First-principles data

We ran ωB97M-V//r2SCAN+rVV10 on the reaction GaBr* + 2 F* → Ga vacancy + GaF2Br(g) at a top Ga atom (originally bonded to 5 F) on GaF₃(011̄2) surface at its five-coordinated site (2.01 nm² cell) (remark: not checked against measurements; a state may be metastable) and found that its energy change on desorption of the etch product is 4.23 eV.

We ran ωB97M-V//r2SCAN+rVV10 on the reaction Pb(C2H5)2* → Pb vacancy + Pb(C2H5)2(g) at a top Pb atom (originally bonded to 7 F) on β-PbF₂(111) surface (1.35 nm² cell) (remark: not checked against measurements; a state may be metastable; includes a rearrangement of the surface; may include a rearrangement of the surface; the vacancy's form may be peculiar to r2SCAN+rVV10) and found that its energy change on desorption of the etch product is 1.24 eV.

We ran HSE06-D3(BJ)//r2SCAN+rVV10 on the reaction Cr(HCOO)3* + 3 H* (on O) → Cr vacancy holding 3 H + Cr(HCOO)3(g) at a top Cr atom (originally bonded to 5 O) on bare Cr2O3(01-12) (1.32 nm² cell) (remark: not checked against measurements; a state may be metastable; the last uptake includes an O atom's return to its site) and found that its energy change on desorption of the etch product is 5.58 eV.

When the reaction Zr(py)* + 4 F* → Zr vacancy + ZrF4(py)(g) (py = pyridine) at a top Zr atom (originally bonded to 6 F) on amorphous ZrF₄ (1.39 nm² cell) is calculated with HSE06-D3(BJ)//r2SCAN+rVV10 (remark: not checked against measurements; one site of one small amorphous model), the energy change on desorption of the etch product is 3.19 eV.

We ran RPBE//r2SCAN+rVV10 on the reaction In(en)* + 3 F* → In vacancy + InF3(en)(g) (en = ethylenediamine) at a top In atom (originally bonded to 3 O and 3 F) on fluorinated bixbyite In2O3(111), with 3.4 F per nm² (1.78 nm² cell) (remark: not checked against measurements) and found that its energy change on desorption of the etch product is 2.48 eV.

When the reaction Al(CH3COO)3* → Al vacancy + Al(CH3COO)3(g) at a top Al atom (originally bonded to 3 F and 3 O) on surface-fluorinated α-Al₂O₃(0001), 10.2 F nm⁻² (in a rebuilt form of the surface, 1.37 nm² cell) is calculated with rev-vdW-DF2//r2SCAN+rVV10 (remark: not checked against measurements; the surface has many rebuilt forms, and lower ones may exist), the energy change on desorption of the etch product is 5.35 eV.

When the reaction Sn(NH2)* + 3 F* → Sn vacancy + SnF3(NH2)(g) at a top Sn atom (originally bonded to 5 O and 1 F) on fluorinated rutile SnO2(110), with 9.3 F per nm² (1.29 nm² cell) is calculated with r2SCAN+rVV10 (remark: not checked against measurements; a state may be metastable; sensitive to the slab's thickness), the energy change on desorption of the etch product is 5.93 eV.

We ran rev-vdW-DF2//r2SCAN+rVV10 on the reaction AlCl2* + F* → Al vacancy + AlFCl2(g) at a top Al atom (originally bonded to 6 F) on α-AlF₃(011̄2) at its sixfold-coordinated site (1.92 nm² cell) (remark: not checked against measurements; a state may be metastable) and found that its energy change on desorption of the etch product is 4.07 eV.